Computed values

DFT (r2SCAN) predicts that the (20-25) surface of Be5B12 (R3m) has an E_surf of 1.6 J m⁻².
DFT (r2SCAN) predicts that the (10-10) surface of Ga2IrO6 (P321) has an E_surf of 1.4 J m⁻².
DFT (r2SCAN) gives the (01-12) Cu1 Li1 Mn1 Se2 surface (P3m1, No. 156) an E_surf of 0.4 J m⁻².
DFT (r2SCAN) predicts that the (111) surface plane of chromium(II) orthosilicate (Cr2SiO4) (Fddd, No. 70) has an E_surf of 0.8 J m⁻².